## LuZrTi4Co6 (I4/mmm, no. 139)
DFT (LDA) results
remark: doubtful: it includes the strain energy of another functional's geometry
formation energy: -0.34 eV/atom

## KSrI3 (Cmcm, no. 63)
r2SCAN+rVV10+SOC results
formation energy: -2.08 eV/atom